Calculated properties

gas-phase reaction Ga(GeH3)Cl2 → GaCl2 + GeH3
functional: r2SCAN-D4//PBE0-D3(BJ)
remark: not checked against measurements
bond dissociation enthalpy at 298 K: 261.5 kJ/mol

the gas-phase reaction SiH3(tBu) → SiH3 + tBu
functional: CCSD(T)//PBE0-D3(BJ)
bond dissociation enthalpy at 298 K: 331.5 kJ/mol

gas-phase reaction Rh(acac)(C4H6) → Rh(C4H6) + acac, C4H6: butadiene, acac: acetylacetonato
functional: r2SCAN-D4//PBE0-D3(BJ)
remark: not checked against measurements
bond dissociation enthalpy at 298 K: 442.8 kJ/mol

gas-phase reaction Ga(iBu)3 → Ga(iBu)2 + iBu
functional: PBE0-D3(BJ)
remark: not checked against measurements
bond dissociation enthalpy at 298 K: 290.8 kJ/mol
reaction entropy at 298 K and 1 bar: 222 J/(mol K)

gas-phase reaction V(NiPr2)4 → V(NiPr2)3 + NiPr2
functional: ωB97M-V//PBE0-D3(BJ)
remark: not checked against measurements
bond dissociation enthalpy at 298 K: 189.1 kJ/mol
Gibbs energy of reaction at 298 K and 1 bar: 115 kJ/mol
Gibbs energy of reaction at 500 K and 1 bar: 67 kJ/mol
Gibbs energy of reaction at 700 K and 1 bar: 20 kJ/mol

the gas-phase reaction BMe2(SiMe3) → BMe2 + SiMe3
functional: PBE0-D3(BJ)
remark: not checked against measurements
bond dissociation enthalpy at 298 K: 337.8 kJ/mol
reaction entropy at 298 K and 1 bar: 170 J/(mol K)

gas-phase reaction CrO → Cr + O
functional: r2SCAN-D4//PBE0-D3(BJ)
remark: not checked against measurements
bond dissociation enthalpy at 298 K: 453.8 kJ/mol

gas-phase reaction Ir(C5Me5)(C2H4)2 → Ir(C5Me5)(C2H4) + C2H4
functional: PBE0-D3(BJ)
remark: not checked against measurements
bond dissociation enthalpy at 298 K: 205.2 kJ/mol
reaction entropy at 298 K and 1 bar: 178 J/(mol K)

gas-phase reaction Cu(hfac)(PMe3) → Cu(hfac) + PMe3, hfac: hexafluoroacetylacetonato
functional: CCSD(T)//PBE0-D3(BJ)
bond dissociation enthalpy at 298 K: 194.2 kJ/mol

gas-phase reaction AlMe2(tBu) → AlMe2 + tBu
functional: PBE0-D3(BJ)
remark: not checked against measurements
bond dissociation enthalpy at 298 K: 266.9 kJ/mol
reaction entropy at 298 K and 1 bar: 173 J/(mol K)

gas-phase reaction Nb(OtBu)5 → Nb(OtBu)4 + OtBu
functional: ωB97M-V//PBE0-D3(BJ)
remark: not checked against measurements
bond dissociation enthalpy at 298 K: 352.5 kJ/mol
Gibbs energy of reaction at 298 K and 1 bar: 292 kJ/mol
Gibbs energy of reaction at 500 K and 1 bar: 250 kJ/mol
Gibbs energy of reaction at 700 K and 1 bar: 208 kJ/mol

gas-phase reaction AlMe2(OAc) → AlMe2 + OAc
functional: PBE0-D3(BJ)
remark: not checked against measurements
bond dissociation enthalpy at 298 K: 557.0 kJ/mol
reaction entropy at 298 K and 1 bar: 190 J/(mol K)